r2SCAN+rVV10 gives the etch step F(g) → F (on its neighbour Ge), with the surface's Ge-Ge parted (the first reaction of F• near the Ge-Ge chain bond of (*Ge)(*GeF)2GeF) on Ge(110), with one F on each top Ge atom (1.36 nm² cell) a bond length of the newly formed Ge–F bond in the product state of 1.71 Å.